Task: estimate the PBEsol result for Lu1 S2 [P2_1/c].
Answer: mean distance from Lu to its 9 nearest neighbours 2.803 Å